DFT results

Within r2SCAN+rVV10, AgTiS2 in R-3m is found to have a volume of 18.9 Å³/atom.
A (10-17)-oriented surface of Ba4Os3O12 in R-3m was studied in r2SCAN, where its surface energy equals 0.71 J/m2.
Gd2SnO5 in Cm was studied in r2SCAN+rVV10 (remark: the magnetic order is undecided), where its largest atomic moment equals 6.86 μB, its magnetisation equals 0.18 T and its lead of parallel spins over the best other order equals -4 meV per magnetic atom.
Within r2SCAN+U, FePO4-II is found to have a density of 3.85 g/cm³ and an energy above competing phases of -21 meV/atom. In experiments on it, the density is 3.84 g/cm³ (FePO4-II (high-pressure phase)).
Ag2ScRuO5 in Cm was studied in r2SCAN, where its volume equals 13.3 Å³/atom.
Within r2SCAN, Ba3B19O7 in P2_1 is found to have a volume of 10.0 Å³/atom.
Sc4InN5 in P4/nmm was studied in r2SCAN, where its formation energy equals -1.72 eV/atom.
Within diffusion Monte Carlo on cohesion (with LDA's fixed nodes), MgBe8P6 in P2/m is found to have a cohesive energy by diffusion Monte Carlo of 3.62 eV per atom.
Within r2SCAN+rVV10, TiSb2O7 in P2_1/c (spin-paired calculation) is found to have a formation energy of -2.05 eV/atom.
Within HSE06, Bi2MgSnO8 in Imm2 is found to have a theoretical band gap of 0.91 eV.
Within r2SCAN, Pd4P in Pm is found to have a density of 10.23 g/cm³, an energy above competing phases of 18 meV/atom, a cohesive energy of 4.37 eV/atom and a states at Fermi level of 0.35 per eV per atom. Measurements on Pd4P (amorphous) find a density of 10.22 g/cm³.
Within r2SCAN+rVV10, MgAl2TeSe3 in P2/m is found to have a shear modulus of 19 GPa and a Young's modulus of 47 GPa.
Within PBEsol, a (0001)-oriented surface of TiNb4Te2Se6 in P6_3/mmc is found to have a work function of 3.66 eV.
Mn2Au3Si in P2_1/m was studied in r2SCAN, where its volume equals 18.0 Å³/atom.
Within r2SCAN, a (01-15)-oriented surface of TiMnCo4Ge2 in R-3m is found to have a work function of 3.95 eV.
Pt4Si in Cmmm was studied in r2SCAN, where its volume equals 15.4 Å³/atom.
Within r2SCAN+U, the (010) surface of La4Cr4O11 in Pm is found to have a surface energy of 1.60 J/m2.
Fe4PS7 in R3 was studied in r2SCAN (remark: the magnetic order is undecided), where its largest atomic moment equals 1.22 μB, its magnetisation equals 0.07 T and its lead of parallel spins over the best other order equals 1 meV per magnetic atom.
ThFe2GeC in Cmcm (double counting: fixed, bands: r2scan, kelvin: 600) was studied in r2SCAN+DMFT at 600 K with a fixed double counting, paramagnetic, where its paramagnet's gap by DMFT equals 0.0 eV, its paramagnet's largest lasting local moment along one axis by DMFT equals 0.66 μB and its largest instantaneous local moment along one axis by DMFT equals 1.92 μB.
LuMoO3 in P-1 was studied in r2SCAN, where its theoretical least direct gap equals 1.47 eV.
Within r2SCAN, La2V2Ge3 in Cmcm is found to have a magnetic moment of 0.00 μB/atom.
Fe3VO6 in Ibca was studied in r2SCAN+U, where its volume equals 10.4 Å³/atom.
Ge3MoN3 in P-1 (no spin) was studied in r2SCAN, where its volume equals 13.3 Å³/atom.
Cd2GeTe4 in I-4 was studied in HSE06+D3, where its theoretical band gap equals 1.34 eV.
Within r2SCAN, Sr2Cu2IrO5 in Cmce is found to have a formation energy of -1.65 eV/atom.
Within r2SCAN, Co3Ru4Al in Im-3m is found to have a bulk modulus of 189 GPa.
Within r2SCAN, VS in Pmmn is found to have a density of 4.33 g/cm³, an energy above competing phases of 110 meV/atom and a cohesive energy of 5.02 eV/atom. As measured, VS (hexagonal, P63/mmc) has a density of 4.89 g/cm³ (theoretical density).
Within HSE06 fit to orders, MgV2O3 in I4/mmm (transition: Néel) is found to have a mean-field Néel temperature by the fit to orders in HSE06 of 607 K, a Curie-Weiss temperature by the fit to orders in HSE06 of -1763 K, a magnon bandwidth by the fit to orders in HSE06 of 163 meV and a magnon speed by the fit to orders in HSE06 of 49.7 km/s.
Rh4SnV3O16 in Pmm2 was studied in r2SCAN (remark: the magnetic order is undecided), where its largest atomic moment equals 0.35 μB, its magnetisation equals 0.05 T, its size of the spin polarisation at Fermi level equals 73 % and its lead of parallel spins over the best other order equals -2 meV per magnetic atom.
TiSbTe4 in P-3 was studied in r2SCAN+rVV10, where its formation energy equals -0.44 eV/atom.
Within r2SCAN, Hf3N4 in Cmcm is found to have a magnetic moment of 0.00 μB/atom.
Within the RPA on the volume (on r2SCAN's orbitals), SrTh2H6 in P4/nmm is found to have a volume by the RPA of 13.73 Å³ per atom.